Calculated properties

cubic NbRh3 [#221], Cu substituting for Rh, 8.33% Cu doping by HSE06 -> average DOS within approximately ±0.4 eV of the Fermi level 0.465 states/eV per atom
tetragonal CrNi6Sb [#123] by PBEsol -> average DOS within approximately ±0.4 eV of the Fermi level 1.054 states/eV per atom, DOS spin polarization near E_F 35.56 %, maximum spin magnetic moment on a single atom 1.892 μB
monoclinic ordered In0.25Al0.75BAs2 [#8], neutral antisite As on the B sublattice (site 2 of 4), supercell of 48 atoms by HSE06 -> average DOS within approximately ±0.4 eV of the Fermi level 0.056 states/eV per atom
Nb2W8Mo [C2/m] by MGGAC -> average DOS within approximately ±0.4 eV of the Fermi level 0.386 states/eV per atom
tetragonal Ba2CoNaN [#123] by r2SCAN -> average DOS within approximately ±0.4 eV of the Fermi level 0.523 states/eV per atom
4H-Ag [#194], substitutional Nb atom (site 1 of 2), 1 out of 36 by BEEF-vdW -> average DOS within approximately ±0.4 eV of the Fermi level 0.374 states/eV per atom
orthorhombic Ti6W3CoNi2 [#65] by LDA -> average DOS within approximately ±0.4 eV of the Fermi level 0.931 states/eV per atom
orthorhombic Zr2Zn3Ga3 [#47], Ge substituting for Ga (next to 2 Ga, 6 Zn and 4 Zr), 1 out of 12 by HSE06 -> average DOS within approximately ±0.4 eV of the Fermi level 0.223 states/eV per atom
rhombohedral Ti5Mo2C7 [#166], vanadium substituting for Ti (site 1 of 3), 20% V doping by PBEsol -> average DOS within approximately ±0.4 eV of the Fermi level 0.329 states/eV per atom
rhombohedral La2Rh3Ge [#166], neutral antisite Rh on the Ge sublattice, supercell of 24 atoms by PBEsol -> average DOS within approximately ±0.4 eV of the Fermi level 0.519 states/eV per atom
RhNiCu6 [P4/mmm] by LDA -> average DOS within approximately ±0.4 eV of the Fermi level 0.787 states/eV per atom
A15 Mo3Si, Au substituting for Si, 1 out of 8 by HLE17 -> average DOS within approximately ±0.4 eV of the Fermi level 0.529 states/eV per atom
tetragonal YAu2Ga2 [#139] by r2SCAN -> average DOS within approximately ±0.4 eV of the Fermi level 0.435 states/eV per atom
orthorhombic NbPtSi [#62], Co substituting for Pt, 25% Co doping by M06-SX -> average DOS within approximately ±0.4 eV of the Fermi level 0.302 states/eV per atom
SnTiS2Se2 [P-1] by r2SCAN+D3(BJ) -> average DOS within approximately ±0.4 eV of the Fermi level 0.194 states/eV per atom
tetragonal Ti3TaRu2 [#123], Zr substituting for Ta, 1 out of 4 by r2SCAN+SOC -> average DOS within approximately ±0.4 eV of the Fermi level 0.614 states/eV per atom